compound  symmetry  case  theory  result
trigonal RaIr2O6  P-31m  -  DFT (r2SCAN)  density 8.33 g/cm3; formation energy ΔE_cp relative to the most competing phases 0 meV atom⁻¹; atomization energy per atom 5.02 eV atom⁻¹
orthorhombic AgFe(SeO3)2  Pna21  -  r2SCAN+U  E_f -1.04 eV atom⁻¹
rhombohedral ordered Mg0.75Zn0.25O  R-3m  -  G0W0 with spin-orbit coupling  computed E_g 6.21 eV
CaCuBi  P63/mmc  (11-24) surface  DFT (r2SCAN)  surface energy 0.66 J m-2